First-principles data

We ran r²SCAN+rVV10 on a (010)-oriented surface of monoclinic Mn2 Se4 Ti1 (No. 8) (8.7 Å slab) and found that its magnetic moment is 1.4 μB/atom.
We ran r²SCAN on Pb(Pt) (site 2 of 2) in monoclinic Al8 Cu1 Pt3 (No. 12) (1 out of 9) and found that its density of states within about 0.4 eV of the Fermi level is 0.337 states/eV per atom.
We ran vdW-DF3-opt2 on Zr(Mo) in A15 Mo3Ge (1 out of 24) (remark: doubtful: it includes the strain energy of another functional's geometry) and found that its substitution energy is -0.5 eV.
We ran rev-vdW-DF2 on a neutral Ta vacancy (next to 5 Se and 1 Te) in Ta2Mo2Se5Te3 (P1) (24-atom cell, from the pure elements) and found that its formation energy is 3.2 eV.
When F(O) (3-fold site) in rhombohedral Mg1 O8 S2 Sr1 (No. 148) (1 out of 24) is calculated with DSH, the calculated gap between filled and empty levels is 5.651 eV, the net spin moment of the cell is 1 μB and the largest spin moment on one atom is 0.167 μB.
When the (11-20) surface of Ca2SnTe3 (P-3m1) (4.5 Å film) is calculated with r²SCAN, the ionization potential is 5.0 eV.
We ran MS-B86bl on orthorhombic Ir1 Pd3 Sc2 Si4 (No. 21) and found that its density of states within about 0.4 eV of the Fermi level is 0.409 states/eV per atom.
When Cu4GaFe3S8 (C2) is calculated with r²SCAN (remark: not the ground state), the formation energy is -0.5 eV/atom.
When cubic Ge1 Mg6 O8 (No. 225) is calculated with MACE-MPA-0 (machine-learned potential), the shear modulus (Hill average) is 94.79 GPa, the Young's modulus (Hill average) is 229.3 GPa, the elastic constant C11 is 228.1 GPa, the elastic constant C12 is 83.55 GPa, the elastic constant C44 is 113.6 GPa and the Poisson's ratio (Hill average) is 0.210.
We ran HISS on rhombohedral O12 Re1 Sc6 (No. 148) and found that its calculated band gap is 2.4 eV.
We ran GGA-PBEsol on neutral V(Ru) in tetragonal Fe1 Nb1 Ru2 (No. 123) (periodic cell with 32 atoms) and found that its density of states within about 0.4 eV of the Fermi level is 0.855 states/eV per atom, its spin polarisation near the Fermi level is -29.67 %, its net spin moment of the cell is 31.69 μB and its largest spin moment on one atom is 3.115 μB.
When hexagonal Pd2 Si1 (No. 189) is calculated with GGA-PBEsol, the density of states within about 0.4 eV of the Fermi level is 0.216 states/eV per atom.
When Cu(Pd) in trigonal Ag5 Au3 Pd1 Sn3 (No. 156) (1 out of 4) is calculated with r²SCAN, the lattice constant a is 3.113 Å, the lattice constant c is 27.48 Å, the mean distance from the doped site to its 12 nearest neighbours is 2.921 Å and the change in volume per atom is -0.329 %.
When neutral Cr(B) in tetragonal B2 Cr3 (No. 127) (periodic cell with 30 atoms) is calculated with r²SCAN, the largest shift of a host atom is 0.152 Å.
When monoclinic Nb1 O8 Ti1 V2 (No. 6) is calculated with HSE, the largest spin moment on one atom is 1.657 μB.
We ran HSE on Ir(Sn) in černýite (Cu2CdSnS4) (1 out of 4) and found that its calculated widest gap near the Fermi level is 0.940 eV and its calculated gap between filled and empty levels is 0.000 eV. As measured, undoped Cu2CdSnS4 (stannite, I-42m) has a band gap of 1.29 eV (direct).